Computed values

With GGA-PBE, we obtain for AlGa3P2As2 [Pmm2, orthorhombic] (+2% uniaxial strain along [001]) a largest Al–ligand distance in the first coordination shell of 2.468 angstrom and an avg. transverse strain εT of -0.579 %.
Calculations on Al2GaYN4 [C2/m, monoclinic] (-0.5% uniaxial strain along [100]) with r²SCAN yield a largest Al–ligand distance in the first coordination shell of 2.267 angstrom and an avg. transverse strain εT of 0.111 %.
With GGA-PBEsol, we obtain for AlGa5N6 [Cm, monoclinic] (-3.6% biaxial strain in the (001) plane) a largest Al–ligand distance in the first coordination shell of 1.877 angstrom and a perpendicular strain ε⊥ along the (001) normal of 2.703 %.